Q: What does r2SCAN give for Ni$_{7}$CaSr$_{2}$B$_{2}$ (R$\bar{3}$m, #166)?
A: The 450 nm reflectance is 46 %, the 550 nm reflectance is 52 %, the 633 nm reflectance is 55 % and the 650 nm reflectance is 56 %.

Task: estimate the r2SCAN+rVV10 result for graphite (C) (P63/mmc).
Answer: 450 nm reflectance 24 %, 550 nm reflectance 24 %, 633 nm reflectance 25 % and 650 nm reflectance 25 %

Task: estimate the r2SCAN+rVV10 result for PtCoTe$_{4}$ (C2/m, #12).
Answer: 450 nm reflectance 54 %, 550 nm reflectance 59 %, 633 nm reflectance 56 % and 650 nm reflectance 56 %

Task: estimate the r2SCAN result for Ga$_{4}$Ce$_{3}$Cl (I4/mcm, #140).
Answer: 450 nm reflectance 48 %, 550 nm reflectance 50 %, 633 nm reflectance 51 % and 650 nm reflectance 51 %